With rVV10, we obtain for CO₂ phase III a softest optical mode frequency at q = 0 (negative if unstable) of 56.45 1/cm.